According to r2SCAN+rVV10, a free-standing (101) film of 6 cation layers cut from anatase (I41/amd) TiO2 (2×1 cell, bare, doped with 1 Al for Ti and 1 F for O per 39 Å² cell, dopants in the middle layers) (remark: not checked against measurements) has a solution energy (taking up corundum and HF and giving off rutile TiO2 and H2O) of -0.392 eV per Al and a magnitude of the change on doping in the vacuum-level step of 0.10 eV.
According to r2SCAN+rVV10, a freestanding (111)-oriented HfO2 thin film 6 cation layers thick, cut from the ferroelectric orthorhombic Pca2_1 phase (polar axis c, with 1 × (OH⁻ added on the positive face and H⁺ added on the negative face), doped with 2 Al for Hf and 1 O vacancy per 45 Å² cell, dopants in the outermost cation layer at the polarization's positive face) (remark: not checked against measurements; includes a lasting rearrangement of the host) has a solution energy (taking up corundum and giving off monoclinic HfO2) of 0.482 eV per Al.
According to one-shot HSE06 on r2SCAN+rVV10 orbitals and geometries, a freestanding (111)-oriented ZrO2 thin film 6 cation layers thick, cut from the ferroelectric orthorhombic Pca2_1 phase (polar axis c, 1×2 cell, with 2 × (OH⁻ added on the positive face and H⁺ added on the negative face), doped with 2 Al for Zr and 1 O vacancy per 92 Å² cell, dopants in the middle layers) (remark: not checked against measurements) has a solution energy (taking up corundum and giving off monoclinic ZrO2) of 1.613 eV per Al.